triclinic Li$_{10}$Ge$_{5}$IrO$_{18}$ [P1, No. 1] / DFT-r2SCAN / volume 9.0 Å³/atom
orthorhombic LiFe$_{2}$AsO$_{6}$ [Pmn2$_{1}$, No. 31] / r2SCAN+U / volume 9.9 Å³/atom
monoclinic Li$_{6}$NICl$_{2}$ [C2/m, No. 12] / DFT-HSE06 / volume 18.6 Å³/atom
tetragonal RbTlTe$_{2}$ [I4/mcm, No. 140] / HSEsol / volume 36.0 Å³/atom